Calculated properties

Sn2Ge13Si (P3m1), +1.8% shear deformation between [0001] and [11-20] / r²SCAN / average nearest-neighbour interatomic distance 2.470 Å / minimum distance from Si to its nearest neighbors 2.428 Å / d_max from Si to its first coordination shell 2.475 Å
BaSrHfS4 (Cmmm), (001) plane strained biaxially by +1%, remaining dimensions unchanged / HSE / average nearest-neighbour interatomic distance 2.652 Å / minimum distance from S to its nearest neighbors 2.472 Å / d_max from S to its first coordination shell 2.581 Å
PdAu3Sn6 (P3m1), (0001) plane strained biaxially by -2.4%, remaining dimensions unchanged / r²SCAN / average nearest-neighbour interatomic distance 2.763 Å / minimum distance from Pd to its nearest neighbors 2.698 Å / d_max from Pd to its first coordination shell 2.864 Å
Ba4Ir4Ga2SiGe (I4mm), with the lattice vectors of Ca4Ir4Ga2SiGe / r²SCAN / average nearest-neighbour interatomic distance 2.663 Å / mean first-shell distance at the Ba site 3.227 Å
CoCu11 (C2/m), (010) plane strained biaxially by +4.5%, remaining dimensions unchanged / r²SCAN / average nearest-neighbour interatomic distance 2.537 Å / minimum distance from Co to its nearest neighbors 2.540 Å / d_max from Co to its first coordination shell 2.649 Å
Sr3CaSe4 (Pm-3m), +2.25% shear strain between [110] and [001] / GGA-PBEsol / average nearest-neighbour interatomic distance 3.066 Å / minimum distance from Sr to its nearest neighbors 3.066 Å / d_max from Sr to its first coordination shell 3.066 Å
Ti2BiSb3 (Fmm2), (001) plane strained biaxially by +1%, remaining dimensions unchanged / r²SCAN / average nearest-neighbour interatomic distance 2.948 Å / minimum distance from Bi to its nearest neighbors 2.946 Å / d_max from Bi to its first coordination shell 3.000 Å
RbCdCO3F (P-6m2), with the lattice vectors of KCdCO3F / r²SCAN / average nearest-neighbour interatomic distance 1.761 Å / ⟨d⟩ from the Rb site to its 9 NNs 2.808 Å
HgCdS2 (R3m), with the lattice vectors of HgZnS2 / GGA-PBEsol / average nearest-neighbour interatomic distance 2.427 Å / ⟨d⟩ from the Cd site to its 4 NNs 2.425 Å
SrIrPdO6 (P312) / r²SCAN (remark: doubtful) / average nearest-neighbour interatomic distance 2.012 Å / ⟨d⟩ from the Ir site to its 6 NNs 1.942 Å
gamma-Ge3N4 (Fd-3m), -2.4% biaxial strain in the (110) plane, other dimensions held / HSE / average nearest-neighbour interatomic distance 1.877 Å / minimum distance from N to its nearest neighbors 1.842 Å / d_max from N to its first coordination shell 1.960 Å
LuScO3 (R3m), on the lattice of GaScO3 / r²SCAN / average nearest-neighbour interatomic distance 2.008 Å / ⟨d⟩ from the Lu site to its 6 NNs 2.176 Å
Sr2MgHg3 (Cm), with the lattice vectors of Sr2MgIn3 / r²SCAN / average nearest-neighbour interatomic distance 3.088 Å / ⟨d⟩ from the Hg site to its 10 NNs 3.386 Å
TaW3S7Te (P3m1), uniaxial [11-20] strain of +3%, laterally clamped / r²SCAN+D3(BJ) / average nearest-neighbour interatomic distance 2.447 Å / minimum distance from S to its nearest neighbors 2.401 Å / d_max from S to its first coordination shell 2.469 Å
PtS2 (P-3m1), on the lattice of NiS2 / r²SCAN+D3(BJ) / average nearest-neighbour interatomic distance 2.332 Å / ⟨d⟩ from the Pt site to its 6 NNs 2.332 Å
C16H24Cl2N2O4 (P-1), (001) plane strained biaxially by +2%, remaining dimensions unchanged / HSE06+D3 / average nearest-neighbour interatomic distance 1.150 Å / minimum distance from O to its nearest neighbors 1.242 Å / d_max from O to its first coordination shell 1.255 Å